Simulation summary

| compound | case | functional | remark | result |
|---|---|---|---|---|
| clean tungsten (110) surface | reaction AlMe2(OiPr) → AlMe(OiPr)* + Me* (AlMe2(OiPr) = isopropoxodimethylaluminium) at a full inhibitor layer of butanethiol (bound by BuSH → C4H9S* + ½ H2; 6.1 per nm²), less one molecule per cell,, 1.48 nm² cell | r2SCAN+rVV10 | not checked against measurements; the inhibitors move aside, over an unknown barrier; the reference layer relaxed to a lower form | reaction energy (from the separated reactants to the adsorbed products) -1.01 eV |
| 2×1 reconstruction of Si(100) with one NH<sub>2</sub> and one H coadsorbed on each dimer and NH<sub>2</sub> at the same end of every dimer in a row | reaction Si-H* + Hf(NEtMe)4 → Si-Hf(NEtMe)3* + HNEtMe (Hf(NEtMe)4 = tetrakis(ethylmethylamido)hafnium), 1.18 nm² cell | r2SCAN+rVV10 | not checked against measurements | reaction energy (from the separated reactants to the adsorbed products) -0.28 eV; reaction energy (from the separated reactants to the separated products) 0.07 eV; reaction energy (from the separated reactants to the separated products, with the surface annealed) -0.34 eV; desorption energy of the gaseous product 0.36 eV |
| amorphous HfO<sub>2</sub> with 6.7 OH/nm² | reaction O-H* + HfCp(OMe)3 → O-Hf(C5H5)(OMe)2* + MeOH (HfCp(OMe)3 = (cyclopentadienyl)trimethoxohafnium) at a full inhibitor layer of acetic acid (bound by AcOH + OH* → C2H3O2* + H2O; 6.7 per nm²), less one molecule per cell,, 1.19 nm² cell, gas at 10 Pa | transition-state theory on r2SCAN+rVV10 | not checked against measurements; a spectator ligand has slipped on or left its metal; an unconfirmed saddle; one patch of a glass that a learned potential made; other bonds change too; with estimated vibrations | Arrhenius activation energy of the reaction from the adsorbed state (250 °C) 0.50 eV; log10 of the prefactor of the reaction from the adsorbed state in s⁻¹ (250 °C) 7.0; log10 of the rate constant of the reaction from the adsorbed state in s⁻¹ (250 °C) 2.3; log10 of the reverse rate constant in s⁻¹ (250 °C) 9.0; log10 of the reaction probability per collision (250 °C) -8.4 |
| bare Cu(111) | reaction HfCl4 → HfCl3* + Cl* at a full inhibitor layer of 1,3-diisopropylimidazol-2-ylidene (bound by IiPr → IiPr*; 1.3 per nm²), less one molecule per cell,, 1.48 nm² cell | rev-vdW-DF2//r2SCAN+rVV10 | not checked against measurements | transition-state energy (relative to the separated reactants) -0.92 eV; activation barrier (from the adsorbed state) 0.19 eV; shift of the transition-state energy by the inhibitor (inhibited less uninhibited surface, each at its best site) -0.28 eV; reaction energy (from the separated reactants to the adsorbed products) -1.00 eV |